Simulation summary

- BiLuO4 (space group P21/c, monoclinic): r²SCAN number of electrons in occupied 6p states per Bi atom 1.1, VBM-referenced center of mass of the occupied Bi 6p partial DOS -4.02 eV, number of electrons in occupied 2p states per O atom 4.9, VBM-referenced center of mass of the occupied O 2p partial DOS -1.98 eV
- Fr6SeTe2 (space group Immm, orthorhombic): r²SCAN+rVV10 number of electrons in occupied 5s states per Te atom 1.9, VBM-referenced center of mass of the occupied Te 5s partial DOS -9.01 eV, number of electrons in occupied 5p states per Te atom 5.3, VBM-referenced center of mass of the occupied Te 5p partial DOS -0.36 eV, number of electrons in occupied 4p states per Se atom 5.4, VBM-referenced center of mass of the occupied Se 4p partial DOS -0.33 eV